{"compound": "Nb2BAs(11-20) slab", "space_group": "No. 194", "system": "8.4 Å thick film", "method": "SevenNet-0 (machine-learned potential)", "E_surf [J/m²]": 2.12}
{"compound": "ordered HgSe0.5Te0.5(010) slab", "space_group": "No. 31", "system": "9.0 Å thick film", "method": "PBEsol+D3", "remark": "doubtful: it includes the strain energy of another functional's geometry", "E_surf [J/m²]": 0.34}
{"compound": "Tl2MnSnCl6(11-20) slab", "space_group": "No. 148", "system": "3.7 Å thick film", "method": "r²SCAN", "remark": "not the ground state", "E_surf [J/m²]": 0.25}
{"compound": "CsKPdH2", "space_group": "I4mm", "system": "(110) surface, 6.0 Å film", "method": "TPSS", "remark": "doubtful: it includes the strain energy of another functional's geometry", "E_surf [J/m²]": 0.13}
{"compound": "Zn2OSe(110) slab", "space_group": "No. 122", "system": "7.2 Å thick film", "method": "SG4", "remark": "doubtful: it includes the strain energy of another functional's geometry", "E_surf [J/m²]": 0.51}
{"compound": "BeAg2I4(101) slab", "space_group": "No. 121", "system": "11.2 Å thick film", "method": "SCAN+rVV10", "remark": "doubtful: it includes the strain energy of another functional's geometry", "E_surf [J/m²]": 0.16}
{"compound": "MgMnCu2S4(100) slab", "space_group": "No. 121", "system": "10.6 Å thick film", "method": "PET-OMat-S (machine-learned potential)", "E_surf [J/m²]": 0.62}
{"compound": "Cd3S2Te", "space_group": "P3m1", "system": "(11-20) surface, 6.4 Å film", "method": "r2SCAN+rVV10", "E_surf [J/m²]": 0.46}
{"compound": "Sr2SnS3(100) slab", "space_group": "No. 15", "system": "12.6 Å thick film", "method": "PET-MAD-S 1.6 (machine-learned potential)", "E_surf [J/m²]": 0.88}
{"compound": "SrYAgSe3(010) slab", "space_group": "No. 11", "system": "8.2 Å thick film", "method": "PBEsol", "E_surf [J/m²]": 0.72}
{"compound": "Zr4TaN4(001) slab", "space_group": "No. 87", "system": "9.2 Å thick film", "method": "PBEsol", "E_surf [J/m²]": 1.76}
{"compound": "Fr2ThI6(10-10) slab", "space_group": "No. 164", "system": "7.3 Å thick film", "method": "HSE06", "E_surf [J/m²]": 0.05}